Computed values

PBE0-D3(BJ)//ωB97X-D3(BJ) gives cleavage of the CF3–HCHO bond in gas-phase OCH2CF3 (parent molecule: 2,2,2-trifluoroethoxyl radical) (remark: not checked against measurements) an energy required to break the bond at T = 0 K of 0.92 eV.
r²SCAN-D4//ωB97X-D3(BJ) predicts that the dissociation of gaseous Ge2H4 into two GeH2 fragments (parent molecule: digermene) (remark: not checked against measurements) has an energy required to break the bond at T = 0 K of 2.12 eV.
ωB97M-V//ωB97X-D3(BJ) predicts that the reaction FeI(CO)3(g) → Fe(CO)3(g) + I(g) (remark: not checked against measurements; a ground state's spin is unsure) has an energy required to break the bond at T = 0 K of 2.49 eV.
ωB97M-V//ωB97X-D3(BJ) gives the gas-phase dissociation As(OEt)3 → As(OEt)2 + OEt (remark: not checked against measurements; a structure keeps a stray imaginary mode) an energy required to break the bond at T = 0 K of 3.25 eV.
ωB97M-V//ωB97X-D3(BJ) gives the gas-phase dissociation tBuBr → CH3CBr(CH2)CH3 + H (parent molecule: tert-butyl bromide) (remark: not checked against measurements) an energy required to break the bond at T = 0 K of 4.23 eV.
ωB97M-V//ωB97X-D3(BJ) predicts that the reaction C2HCl3(g) → CHClCCl(g) + Cl(g) (parent molecule: trichloroethylene) (remark: not checked against measurements) has an energy required to break the bond at T = 0 K of 3.86 eV.
ωB97M-V//ωB97X-D3(BJ) predicts that the gas-phase dissociation Mo(MeCp)(CO)2(NO) → Mo(MeCp)(CO)2 + NO (remark: not checked against measurements; far from the other functionals) has an energy required to break the bond at T = 0 K of 3.09 eV.
PBE0-D3(BJ)//ωB97X-D3(BJ) gives the gas-phase dissociation Si(NMe2)2(OEt) → Si(NMe2)(OEt) + NMe2 (remark: not checked against measurements) an energy required to break the bond at T = 0 K of 1.91 eV.
PBE0-D3(BJ)//ωB97X-D3(BJ) gives the gas-phase dissociation GaCl2(OSiMe3) → GaCl(OSiMe3) + Cl (remark: not checked against measurements) an energy required to break the bond at T = 0 K of 4.17 eV.
CCSD(T)//ωB97X-D3(BJ) gives the gas-phase dissociation SiEt2Cl → SiEt2 + Cl (remark: not checked against measurements) an energy required to break the bond at T = 0 K of 3.74 eV.
PBE0-D3(BJ)//ωB97X-D3(BJ) predicts that the gas-phase dissociation HfMeF3 → HfMeF2 + F (remark: not checked against measurements) has an energy required to break the bond at T = 0 K of 6.95 eV.
PBE0-D3(BJ)//ωB97X-D3(BJ) predicts that the gas-phase dissociation InClBr2 → InClBr + Br (remark: not checked against measurements) has an energy required to break the bond at T = 0 K of 3.12 eV.
B2GP-PLYP-D3(BJ)//ωB97X-D3(BJ) gives the gas-phase dissociation Ti(NMe2)(OH)3 → Ti(NMe2)(OH)2 + OH (remark: not checked against measurements) an energy required to break the bond at T = 0 K of 4.66 eV.
CCSD(T)//ωB97X-D3(BJ) gives the reaction LuOCl(g) → LuO(g) + Cl(g) (remark: not checked against measurements) an energy required to break the bond at T = 0 K of 4.40 eV.
ωB97M-V//ωB97X-D3(BJ) gives the gas-phase dissociation SnH2(OMe)2 → SnH2(OMe) + OCH3 (remark: not checked against measurements) an energy required to break the bond at T = 0 K of 3.29 eV.
r²SCAN-D4//ωB97X-D3(BJ) gives the gas-phase dissociation AcOnBu → CH3CH2CH2CHOC(O)CH3 + H (parent molecule: butyl acetate) (remark: not checked against measurements) an energy required to break the bond at T = 0 K of 3.88 eV.